zinc-blende AlP (F-43m), N on P's site, neutral, 1e20 defects/cm³; r2SCAN + T-matrix and Boltzmann transport (remark: this method missed its lab check); phonon thermal conductivity k<sub>ph</sub> at 300 K for a Casimir length of 20 nm: 11.4 W/(m K); phonon thermal conductivity k<sub>ph</sub> at 300 K for a Casimir length of 100 nm: 24.9 W/(m K); phonon thermal conductivity k<sub>ph</sub> at 300 K for a Casimir length of 1000 nm: 47.8 W/(m K)
4H-carborundum (P6<sub>3</sub>mc), substitutional copper impurity at the carbon site, 4H structure, k site of the C sublattice, charge state 0, 2S = 3, directional average; r2SCAN + T-matrix and Boltzmann transport (remark: this method missed its lab check; leaves out scattering by the defect's spin or reorientation; rough, as it's largely extrapolated to long waves); phonon thermal conductivity at 300 K and a defect density of 1 × 10²¹ cm⁻³: 66.7 W/(m K)
c-diindium trioxide, arsenic at an interstitial site, q = +3, n<sub>def</sub> = 1 × 10²⁰ cm⁻³, no scattering by free carriers; HSE06 (partly with r2SCAN force constants) + T-matrix and Boltzmann transport (remark: the same calculation in r2SCAN missed its lab check on dopants that give free carriers; the defect's scattering is probably a little low; rough, as an atom is too loosely held to be harmonic); LTC at 300 K with the defect modelled as massless and altering only the interatomic force constants: 5.35 W/(m K)
aluminium nitride (AlN), substitutional oxygen impurity at the nitrogen site, orientationally averaged, 1×10²⁰ cm⁻³ defects in the -1 charge state, O displaced from the lattice site on relaxation, without phonon–carrier scattering; r2SCAN + T-matrix and Boltzmann transport (remark: this method missed its lab check on dopants that give free carriers); κ<sub>lat</sub> at 300 K with the defects modeled as pure mass disorder: 344 W/(m K)
cubic diamond (carbon), substitutional molybdenum impurity, net charge -1, 1 unpaired e⁻, 1E20 defects/cc, free-carrier scattering omitted; r2SCAN + T-matrix and Boltzmann transport (remark: this method missed its lab check on dopants that give free carriers; leaves out scattering by the defect's spin or reorientation; rough, as its electronic state depends on the k-points; the force constants are rough); κ<sub>lat</sub> at 300 K with the defects modeled as pure mass disorder: 553 W/(m K); lattice thermal conductivity κ<sub>L</sub> at 300 K including only the force-constant perturbation of the defect: 686 W/(m K)
elemental silicon (Si), boron at an interstitial site, q = +1, without phonon-carrier scattering; r2SCAN + T-matrix and Boltzmann transport (remark: this method missed its lab check on dopants that give free carriers); κ<sub>L</sub> at 300 K with 1 × 10¹⁷ defects/cm³: 165 W/(m K); κ<sub>lat</sub>(300 K) at a defect concentration of 1×10¹⁸ cm⁻³: 163 W/(m K); κ<sub>L</sub> at 300 K with 1 × 10¹⁹ defects/cm³: 153 W/(m K); lattice thermal conductivity at 300 K for a defect concentration of 1 × 10²⁰ cm⁻³: 114 W/(m K); phonon thermal conductivity at 300 K and a defect density of 1 × 10²¹ cm⁻³: 66.6 W/(m K)
gallium(III) antimonide (GaSb), substitutional carbon impurity at the gallium site, q = +1, n<sub>def</sub> = 1 × 10²⁰ cm⁻³, no scattering by free carriers; HSE06 (partly with r2SCAN force constants) + T-matrix and Boltzmann transport (remark: the same calculation in r2SCAN missed its lab check on dopants that give free carriers; the defect's scattering is probably a little low); phonon thermal conductivity k<sub>ph</sub> at 300 K for a Casimir length of 20 nm: 3.82 W/(m K); phonon thermal conductivity k<sub>ph</sub> at 300 K for a Casimir length of 100 nm: 8.25 W/(m K); phonon thermal conductivity k<sub>ph</sub> at 300 K for a Casimir length of 1000 nm: 17.4 W/(m K)
ZnInGaO4 (R3m), vacancy on O's site, ordered model, (1 Zn + 3 In)-coordinated O site, charge +2, no free-carrier scattering, 1e20 defects/cm³, averaged over directions; PBEsol (partly with r2SCAN force constants) + T-matrix and Boltzmann transport (remark: the same calculation in r2SCAN missed its lab check on dopants that give free carriers; the defect's scattering is probably a little low; the real, disordered material conducts heat much less well; a lower structure may have been missed; this charge state may not be the stable one); phonon thermal conductivity k<sub>ph</sub> at 300 K for a Casimir length of 20 nm: 4.77 W/(m K); phonon thermal conductivity k<sub>ph</sub> at 300 K for a Casimir length of 100 nm: 7.90 W/(m K); phonon thermal conductivity k<sub>ph</sub> at 300 K for a Casimir length of 1000 nm: 13.1 W/(m K)
zinc-blende GaAs (F-43m), Mn on Ga's site, charge -1, 5 unpaired electrons, no free-carrier scattering, 1e20 defects/cm³; HSE06 (partly with r2SCAN force constants) + T-matrix and Boltzmann transport (remark: the same calculation in r2SCAN missed its lab check on dopants that give free carriers; the defect's scattering is probably a little low; leaves out scattering by the defect's spin or reorientation); lattice thermal conductivity κ<sub>L</sub> at 300 K including only the force-constant perturbation of the defect: 31.8 W/(m K)
zinc-blende InP (F-43m), Te on P's site, charge +1, no free-carrier scattering, 1e20 defects/cm³; HSE06 (partly with r2SCAN force constants) + T-matrix and Boltzmann transport (remark: the same calculation in r2SCAN missed its lab check on dopants that give free carriers; the defect's scattering is probably a little low); lattice thermal conductivity κ<sub>L</sub> at 300 K including only the force-constant perturbation of the defect: 40.3 W/(m K)
alpha-gallium sesquioxide, hydrogen at an interstitial site, defects of charge +1, no scattering by free electrons or holes, mean over crystal directions; PBEsol (partly with r2SCAN force constants) + T-matrix and Boltzmann transport (remark: the same calculation in r2SCAN missed its lab check on dopants that give free carriers; the defect's scattering is probably a little low); κ<sub>L</sub> at 300 K with 1 × 10¹⁷ defects/cm³: 15.3 W/(m K); κ<sub>lat</sub>(300 K) at a defect concentration of 1×10¹⁸ cm⁻³: 15.2 W/(m K); κ<sub>L</sub> at 300 K with 1 × 10¹⁹ defects/cm³: 15.2 W/(m K); lattice thermal conductivity at 300 K for a defect concentration of 1 × 10²⁰ cm⁻³: 14.4 W/(m K); phonon thermal conductivity at 300 K and a defect density of 1 × 10²¹ cm⁻³: 10.6 W/(m K)
wurtzite InN (P63mc), vacancy on In's site, charge -3, no free-carrier scattering, averaged over directions; HSE06 (partly with r2SCAN force constants) + T-matrix and Boltzmann transport (remark: the same calculation in r2SCAN missed its lab check on dopants that give free carriers; the defect's scattering is probably a little low; a lower structure may have been missed; this charge state may not be the stable one); κ<sub>L</sub> at 300 K with 1 × 10¹⁷ defects/cm³: 131 W/(m K); κ<sub>lat</sub>(300 K) at a defect concentration of 1×10¹⁸ cm⁻³: 125 W/(m K); κ<sub>L</sub> at 300 K with 1 × 10¹⁹ defects/cm³: 91.0 W/(m K); lattice thermal conductivity at 300 K for a defect concentration of 1 × 10²⁰ cm⁻³: 36.6 W/(m K)
wurtzite beryllium monoxide, substitutional hydrogen impurity at the oxygen site, 1E20 defects/cm3 of charge -1, H shifted off its lattice site (interstitial-like, adjacent vacancy), no phonon scattering by carriers, direction-averaged; PBEsol (partly with r2SCAN force constants) + T-matrix and Boltzmann transport (remark: the same calculation in r2SCAN missed its lab check on dopants that give free carriers; the defect's scattering is probably a little low); phonon thermal conductivity k<sub>ph</sub> at 300 K for a Casimir length of 20 nm: 41.1 W/(m K); phonon thermal conductivity k<sub>ph</sub> at 300 K for a Casimir length of 100 nm: 82.5 W/(m K); phonon thermal conductivity k<sub>ph</sub> at 300 K for a Casimir length of 1000 nm: 129 W/(m K)
wurtzite GaN (P63mc), Bi on Ga's site, neutral, averaged over directions; HSE06 (partly with r2SCAN force constants) + T-matrix and Boltzmann transport (remark: the same calculation in r2SCAN missed its lab check; rough, as it's largely extrapolated to long waves); phonon thermal conductivity at 300 K and a defect density of 1 × 10²¹ cm⁻³: 21.9 W/(m K)
cubic BAs (F-43m), P on B's site, charge +1, 1 unpaired electron, no free-carrier scattering, 1e20 defects/cm³; PBEsol (partly with r2SCAN force constants) + T-matrix and Boltzmann transport (remark: the same calculation in r2SCAN missed its lab check on dopants that give free carriers; leaves out scattering by the defect's spin or reorientation; rough, as its electronic state depends on the k-points); phonon thermal conductivity k<sub>ph</sub> at 300 K for a Casimir length of 20 nm: 18.0 W/(m K); phonon thermal conductivity k<sub>ph</sub> at 300 K for a Casimir length of 100 nm: 45.5 W/(m K); phonon thermal conductivity k<sub>ph</sub> at 300 K for a Casimir length of 1000 nm: 82.3 W/(m K)
zinc-blende Ge<sub>0.5</sub>Si<sub>0.5</sub>, substitutional tantalum impurity at the germanium site, ordered model, q = -1, spin moment 2 μ<sub>B</sub>, without phonon-carrier scattering, n<sub>def</sub> = 1×10²⁰ cm⁻³; PBEsol (partly with r2SCAN force constants) + T-matrix and Boltzmann transport (remark: the same calculation in r2SCAN missed its lab check on dopants that give free carriers; leaves out scattering by the defect's spin or reorientation; from a small supercell, whose images affect the defect strongly; the real, disordered material conducts heat much less well); phonon thermal conductivity k<sub>ph</sub> at 300 K for a Casimir length of 20 nm: 6.52 W/(m K); phonon thermal conductivity k<sub>ph</sub> at 300 K for a Casimir length of 100 nm: 12.0 W/(m K); phonon thermal conductivity k<sub>ph</sub> at 300 K for a Casimir length of 1000 nm: 19.4 W/(m K)